Within ωB97M-V//ωB97X-D3(BJ), gaseous NbF4 (name: niobium tetrafluoride) is found to have a Nb 4d component of the MO hosting the attached electron after geometry relaxation of the anion of 67 %, a Nb 5s component of the MO hosting the attached electron after geometry relaxation of the anion of 28 % and an RMS radius of the excess-electron orbital in the relaxed anion of 1.6 Å. fluorite AuAl2(110) roughened by a half-monolayer strip of its own atoms between two straight steps (steps about 12.0 Å apart, 102 Å² surface cell) was studied in PBEsol + SOC + Boltzmann transport (remark: the same calculation in r2SCAN missed its lab check on pure metals; the bare face reconstructs in this cell), where its diffuse scattering fraction 1 - p (0 for specular scattering) equals 0.469, its direction-averaged (ρ − ρ_bulk)·d per surface of a thick film equals 9.35 μΩ cm nm, its Δρ·d per surface (thick-film limit, current along [1-10], parallel to the steps) equals 6.86 μΩ cm nm and its Δρ⊥·t per surface in the large-thickness limit (current across the steps, along [001]) equals 11.79 μΩ cm nm. Within transition-state theory on HSE06-D3(BJ)//r2SCAN+rVV10, the reaction [C5H9O2]* + HfCl4 → Cl* + [C5H9O2]HfCl3 at a full inhibitor layer of pivalic acid (bound by tBuCOOH + NH2* → C5H9O2* + NH3; 3.4 per nm²) on a-Si3N4 slab terminated by NH2 (4.3 nm⁻²) and NH (4.3 nm⁻²) (1.16 nm² cell, gas at 10 Pa) (remark: not checked against measurements; from a constrained structure, not a true saddle; its edge-sharing tetrahedra may be unusually reactive; one patch of a glass that a learned potential made; the slab has a lower form; with estimated vibrations) is found to have a log10(k/s⁻¹) from the adsorbed state at 250 °C of -25.1. An aluminum vacancy in NiAl3 in Pnma was studied in DFT-r2SCAN (remark: not checked against measurements), where its migration volume ΔVm along [010] equals 1.5 Å^3, its ν0 (Vineyard), b-axis hop equals 5.4 THz and its modulus of the imaginary phonon frequency at the saddle-point configuration, jump along [010] equals 2.9 THz. A phosphorus-on-indium antisite defect next to a silicon atom occupying an indium lattice site in InP (charge +1, Cs symmetry, local vibrational mode: the highest of 10 found about its light atoms, mainly a stretch of P-Si) was studied in PBEsol at r2SCAN's lattice (remark: the defect has a further local mode, which wasn't calculated; further local modes may be missing), where its harmonic mode frequency ω (64-site supercell, Brillouin zone sampled at one point) equals 444 1/cm. Within rev-vdW-DF2, SF4 on unpassivated RuAl(110) (coverage 1.00 per nm², intact) (remark: the same calculation in r2SCAN+rVV10 missed its lab check; at best metastable, as a reacted form is lower in r2SCAN+rVV10) is found to have a ΔE_ads (negative means binding) of -0.22 eV. Within one-shot HSE06 on r2SCAN+rVV10 orbitals and geometries, a free-standing HfO2 slab (parent phase: polar orthorhombic Pca21, orientation: (010), cation layers: 8) (polar axis c, in-plane lattice relaxed, with areas as cut, bare) (remark: not checked against measurements; the k-mesh can miss a band edge) is found to have an average bulk-based EA of the two surfaces of 2.36 eV. Within ωB97X-D3(BJ), the oxidative addition Rh(CH2CHCH2)(CO)2(g) + SiH2Cl2(g) → Rh(CH2CHCH2)(SiH2Cl)Cl(CO)2(g) (remark: a species has a lower, rearranged form) is found to have a partial charge on the product's rhodium atom (Hirshfeld scheme) of 0.28 e. the reaction Al(dmap)(CH3)* → Al(CH3)* + dmap* on Ni(111) (dmap: 1-dimethylamino-2-propoxide) was studied in harmonic transition-state theory on r2SCAN+rVV10//rev-vdW-DF2 (remark: the same calculation in rev-vdW-DF2 missed its lab check on barriers), where its 200 °C forward rate constant, log10(k/s⁻¹) equals 6.6, its 300 °C forward rate constant, log10(k/s⁻¹) equals 7.6, its 400 °C forward rate constant, log10(k/s⁻¹) equals 8.4 and its log10 kb (s⁻¹ per site, unit coverages) at 300 °C equals 7.9. Within HSE06 on r2SCAN+rVV10 geometries, Al0.75Sc0.25N:Zn (rock salt, 12.5 cation% Zn, 4.17% of N sites vacant for charge compensation) (stress-free, one quasi-random Al30Sc12Zn6N46 cell) (remark: this method missed its lab check) is found to have a calculated energy gap (counting any defect levels) of 1.99 eV. Within r2SCAN-D4//ωB97X-D3(BJ), the gas-phase dissociative electron attachment e⁻ + ZnCl(OEt) → Zn(OEt)⁻ + Cl (remark: not checked against measurements) is found to have a minimum energy thermochemically required for the reaction at 0 K of 2.84 eV. Within ωB97M-V/SMD//B3LYP-D4, the breaking of the Y-O bond in a cluster model of Y2O3, YF2(H2O)-OY(OH)2(H2O), by HF with H3O⁺ participation in the aqueous phase (3 further explicit waters, etchant at 1 mol/L, its parts already together, a path on which the metal first binds the new group) (remark: this method missed its lab check; the metal has fewer neighbors than in many solids, so may react far more easily than its film; the metal may hold too few waters; ωB97M-V's barriers on metals are below measured ones; forms with a further bridge, which can be much lower, were left out) is found to have a contribution of the gas-phase electronic energy to Δ‡G at T = 25 °C of 28.1 kJ/mol, an implicit solvation contribution to the free energy barrier at 25 °C of 10.9 kJ/mol, a zero-point energy contribution to the Gibbs free energy of activation at 25 °C of -0.4 kJ/mol, a thermal enthalpy component of the free energy barrier at 25 °C of -4.2 kJ/mol and an entropy term (-TΔS) of the free energy barrier at 25 °C of 8.1 kJ/mol.